DFT results

formula  symmetry  case  lab value  method  remark  result
NbWS2Se2  -  sheet, -0.75% in-plane biaxial strain  -  DFT (PBEsol)  -  density of states within about 0.2 eV of the Fermi level 0.579 states/eV per atom
CsNaCl2  Cmcm  -  -  PBE0@PBE  -  calculated smallest direct gap 6.914 eV
B2 NiMn  Pm-3m  applied [001]–[110] shear of +1.5%  -  rSCAN  -  magnetic moment 2.39 μB per atom
Na2AgI3  P-3m1  -  -  DFT (r2SCAN)  -  density 4.651 g/cm³; mean distance to the nearest neighbour 3.149 Å; lattice constant a 4.485 Å; lattice constant c 10.96 Å; mean distance from the Na site to its 6 nearest neighbours 3.208 Å
Y2TiO5  Cmcm  -  -  DFT (PBE)  -  calculated band gap 3.15 eV
NiPdSi2  P21/m  on the lattice of PtPdSi2  -  DFT (PBEsol)  -  calculated band gap 0.00 eV
delta-AuSn  -  applied [0001]–[11-20] shear of +3%  -  DFT (PBEsol)  without LO-TO splitting  highest zone-center phonon 162 cm⁻¹
boron antimonide  -  sheet  -  revPBE+D3(BJ)  -  calculated band gap 0.35 eV
GaTe  -  sheet  -  DFT (PBE)  -  ionization energy 5.25 eV
CoFe  Amm2  -  CoFe (Pm-3m): ordered moment = 2.9 μB (for Fe, ordered alloy, neutron diffraction and magnetometer)  DFT (PBEsol)  -  density of states within about 0.2 eV of the Fermi level 0.887 states/eV per atom; spin polarisation near the Fermi level -60.75 %; largest spin moment on one atom 2.722 μB
B2NP  R3m  (0001) plane strained biaxially by +1%  -  PET-MAD-S 1.6 (machine-learned potential)  -  energy relative to the unstrained cell 2.667 meV/atom; mean in-plane stress, positive in tension 4.776 GPa
ScAlN2  P3m1  -  -  DFT (r2SCAN)  -  static dielectric constant 11.1